HSE06 hybrid DFT run on ZnTe, phosphorus dopant on a zinc site, 1 in 16 (remark: doubtful) finished: net magnetic moment of the simulation cell (spin only) = 1 μ_B, highest spin moment of any atom = 0.286 μ_B